Simulation summary

1. B-ditantalum pentoxide, Co_{i}: DFT-r2SCAN (remark: a lower state may be missing; this charge state isn't settled) local moment on the Co atom (charge +5, in its PAW sphere) 1.09 μB, local moment on the Co atom (charge +4, in its PAW sphere) 0.76 μB, local moment on the Co atom (charge +2, in its PAW sphere) 2.61 μB, local moment on the Co atom (charge +1, in its PAW sphere) 2.00 μB